Simulation summary

formula; case; theory; remark; result
amorphous indium-zinc oxide (2:1 In:Zn); "O atom (bonded to 3 In; to 4 In without the defect; 2.69 Å from the defect) at an O vacancy holding one H (charge -1; as H on metal; the missing O was bonded to 3 In; nearest metals In at 1.8 Å, In at 2.0 Å, In at 3.0 Å, In at 3.5 Å and Zn at 3.5 Å)"; LAK on r2SCAN geometries; "such values missed their lab check; a learned potential made the glass; it may ionize in a larger cell; metals trap two of the electrons, and in HSE06 such forms are almost never as stable as charge +1; includes a lasting rearrangement of the glass; the sign means little, as η is near 1"; ¹⁷O QCC (C_Q) -5.17 MHz
amorphous multicomponent oxide with In, Ga and Zn cations in a mole ratio of 1:4:1; "O atom (neighbours Ga at 1.87 Å (which has 4 O), Ga at 1.94 Å (4 O), Ga at 2.07 Å (5 O), In at 2.43 Å (6 O); 3.42 Å from the defect) at an O vacancy holding one H (charge +1; as H on metal; the missing O was bonded to 1 In, 1 Ga and 2 Zn; nearest metals Zn at 1.9 Å, Zn at 1.9 Å, In at 2.2 Å, Ga at 2.5 Å and Ga at 3.6 Å)"; HSE06 on r2SCAN geometries; "such values missed their lab check; a learned potential made the glass"; "¹⁷O QCC (C_Q) 2.48 MHz; asymmetry parameter η of the electric field gradient tensor 0.76"